First-principles data

## aluminium nitride, B replacing Al paired with Ca replacing Al (B(Al)–Ca(Al)), charge +1, spin 1, about C1 symmetry, nucleus: N with 3 Al at 1.88 to 1.95 Å and 1 Ca at 2.92 Å, with the most spin
r2SCAN on HSE06 geometries results
remark: in a test radical the isotropic part was over 25% off the all-electron value
isotropic hyperfine parameter A_iso of ¹⁴N: 24.3 MHz
¹⁴N anisotropic hyperfine constant b (A∥ = a + 2b): 17.8 MHz